Compound, Case, Theory, Remark, Average inverse relaxation time for phonon-defect scattering at 4 THz (force-constant change ΔK only) [ns⁻¹], Average inverse relaxation time for phonon-defect scattering at 6 THz (force-constant change ΔK only) [ns⁻¹], Average inverse relaxation time for phonon-defect scattering at 8 THz (force-constant change ΔK only) [ns⁻¹], Average inverse relaxation time for phonon-defect scattering at 12 THz (force-constant change ΔK only) [ns⁻¹], Average inverse relaxation time for phonon-defect scattering at 16 THz (force-constant change ΔK only) [ns⁻¹], Average inverse relaxation time for phonon-defect scattering at 24 THz (force-constant change ΔK only) [ns⁻¹]
diamond (C), "Bi(C) defect, 1E20 defects/cc, defect charge +1, free-carrier scattering off", r2SCAN + T-matrix and Boltzmann transport, this method missed its lab check on dopants that give free carriers, 0.26, 1.4, 5.0, 46, 190, 110